DFT results

| Compound | Symmetry | Method | Result | experimental value |
|---|---|---|---|---|
| TiFeCoSi | F-43m | PBEsol | density 7.005 g/cm^3; mean NN distance 2.449 Å; lattice parameter a 5.655 Å; average of the 8 shortest interatomic distances from the Ti site 2.449 Å | - |
| orthorhombic Sn$_{2}$Se$_{3}$S | Fmm2, #42 | PBEsol | density 5.842 g/cm^3; mean NN distance 2.559 Å; lattice parameter a 7.343 Å; lattice constant b 8.842 Å; c-axis length 8.868 Å; average of the 8 shortest interatomic distances from the Sn site 3.063 Å | - |
| tetragonal mercury zinc sulfide Hg$_{4}$ZnS$_{5}$ | I$\bar{4}$m2, #119 | r2SCAN | density 6.938 g/cm^3; mean NN distance 2.502 Å; lattice parameter a 4.088 Å; c-axis length 29.45 Å; average of the 4 shortest interatomic distances from the Hg site 2.559 Å | - |
| beta-HgS | F-43m | PBEsol | density 7.616 g/cm^3; mean NN distance 2.544 Å; lattice parameter a 5.876 Å; average of the 4 shortest interatomic distances from the S site 2.544 Å | density = 7.711 g/cm³ (metacinnabar, 298 K, X-ray cell volume), a = 5.84 Å (β, zincblende, 298 K) |
| rhombohedral barium magnesium telluride BaMgTe$_{2}$ | R$\bar{3}$m, #166 | r2SCAN | density 5.031 g/cm^3; mean NN distance 3.168 Å; lattice parameter a 4.582 Å; c-axis length 22.70 Å; average of the 6 shortest interatomic distances from the Mg site 3.072 Å | - |
| trigonal Mo$_{3}$HfS$_{7}$Te | P3m1, #156 | r2SCAN+D3(BJ) | density 5.766 g/cm^3; mean NN distance 2.466 Å; lattice parameter a 3.301 Å; c-axis length 24.97 Å; average of the 6 shortest interatomic distances from the Hf site 2.497 Å | - |
| Sr2Au2AsPO8 | Amm2 | r2SCAN | density 6.454 g/cm^3; mean NN distance 1.811 Å; lattice parameter a 6.706 Å; lattice constant b 6.204 Å; c-axis length 9.932 Å; average distance from the Au site to its first coordination shell 2.341 Å | - |
| cubic cesium potassium lanthanum iodide Cs$_{2}$KLaI$_{6}$ | Fm$\bar{3}$m, #225 | r2SCAN | density 3.679 g/cm^3; mean NN distance 3.451 Å; lattice parameter a 12.96 Å; average bond length from Cs to its 12 closest atoms 4.582 Å | - |
| rhombohedral RbYSeTe | R3m, #160 | r2SCAN | density 4.647 g/cm^3; mean NN distance 3.103 Å; lattice parameter a 4.365 Å; c-axis length 24.75 Å; average of the 6 shortest interatomic distances from the Rb site 3.544 Å | - |
| hexagonal barium selenide BaSe | P6$_{3}$/mmc, #194 | r2SCAN | density 4.949 g/cm^3; mean NN distance 3.315 Å; lattice parameter a 4.559 Å; c-axis length 8.064 Å; average of the 6 shortest interatomic distances from the Se site 3.315 Å | BaSe (cubic, Fm-3m): density = 5.02 g/cm³ (298 K) |
| hexagonal titanium platinum silicide TiPtSi | P6$_{3}$mc, #186 | r2SCAN | density 9.773 g/cm^3; mean NN distance 2.514 Å; lattice parameter a 4.119 Å; c-axis length 6.270 Å; average of the 7 shortest interatomic distances from the Pt site 2.536 Å | - |
| Sc$_{2}$GaC MAX phase | - | r2SCAN | density 4.131 g/cm^3; mean NN distance 2.474 Å; lattice parameter a 3.296 Å; c-axis length 14.67 Å; average of the 3 shortest interatomic distances from the Sc site 2.270 Å | - |